compound & space group & method & remark & result \\
\hline
sodium osmium oxide Na2Os2O7 & Imma & HSE06 & - & calculated minimum vertical gap between the valence and conduction bands 0.82 eV \\
CoFe2Br8 & C2/m & HSE06 & - & calculated minimum vertical gap between the valence and conduction bands 2.84 eV \\
C14H15ClN2OPd & P-1 & HSE06 & - & calculated minimum vertical gap between the valence and conduction bands 3.58 eV; calculated band gap including spin-orbit coupling 3.56 eV \\
BaAg4Se3 & Cmcm & HSE06 & - & calculated minimum vertical gap between the valence and conduction bands 0.81 eV; calculated band gap including spin-orbit coupling 0.79 eV \\
CoCr3P6Te2O24 & P1 & r2SCAN+U & - & calculated minimum vertical gap between the valence and conduction bands 1.68 eV; calculated band gap including spin-orbit coupling 1.20 eV \\
double perovskite NaNd2IrO6 & - & HSE06 & 4f levels left out & calculated minimum vertical gap between the valence and conduction bands 1.59 eV \\
KAsP2S6 & P2_1 & HSE06 & - & calculated minimum vertical gap between the valence and conduction bands 3.17 eV; calculated band gap including spin-orbit coupling 3.17 eV \\
rubidium palladium iodide Rb2PdI4 & P4/mmm & r2SCAN+rVV10 & - & calculated minimum vertical gap between the valence and conduction bands 1.20 eV; calculated band gap including spin-orbit coupling 0.99 eV \\
nickel vanadium oxide NiVO4 & C2/m & HSE06 & - & calculated minimum vertical gap between the valence and conduction bands 1.71 eV \\
lanthanum hafnium fluoride LaHf2F11 & Ibam & HSE06 & - & calculated minimum vertical gap between the valence and conduction bands 9.11 eV; calculated band gap including spin-orbit coupling 9.00 eV; calculated lowest direct energy gap with spin–orbit effects 9.10 eV \\
K5NaO2Cl2 & Amm2 & HSE06 & - & calculated minimum vertical gap between the valence and conduction bands 2.65 eV; calculated band gap including spin-orbit coupling 2.65 eV \\
K3Pr2SmSe6 & C2/m & HSE06 & 4f levels left out & calculated minimum vertical gap between the valence and conduction bands 3.05 eV \\
KCdRhF6 & Imma & HSE06 & - & calculated minimum vertical gap between the valence and conduction bands 3.44 eV; calculated band gap including spin-orbit coupling 3.40 eV \\
C12H44N4O16P4 & P-1 & HSE06 & - & calculated minimum vertical gap between the valence and conduction bands 7.75 eV; calculated band gap including spin-orbit coupling 7.75 eV \\
BaAgCoF6 & P1 & HSE06 & - & calculated minimum vertical gap between the valence and conduction bands 3.35 eV \\
C6H7ClINO4 & P-1 & HSE06 & - & calculated minimum vertical gap between the valence and conduction bands 4.70 eV; calculated band gap including spin-orbit coupling 4.47 eV; calculated lowest direct energy gap with spin–orbit effects 4.56 eV \\